{"compound": "Pt2SeS", "space_group": "P-4m2, no. 115", "method": "G0W0 with spin-orbit coupling", "computed band gap [eV]": 1.10}
{"compound": "CuGa7Si8O28", "space_group": "P1", "system": "no spin", "method": "DFT (r2SCAN)", "computed band gap [eV]": 0.37}